Simulation summary

With PBE, we obtain for Mo1 N2 Nb1 in P6̄m2 an E_form of -0.7 eV/atom.
With PET-OMat-S (machine-learned potential), we obtain for Nb1 Se3 Sn1 Te1 in P3m1 (remark: doubtful: it includes the strain energy of another functional's geometry) an E_form of -0.3 eV/atom.